Within PBEsol+SOC, Ti2PdAg in Fm-3m is found to have a mean density of states in a window of roughly ±0.2 eV centred on E_F of 1.573 states/eV per atom, a max. atomic spin moment m_s of 0.376 μ_B and a highest atom-resolved orbital moment m_L in absolute value of 0.002 μ_B.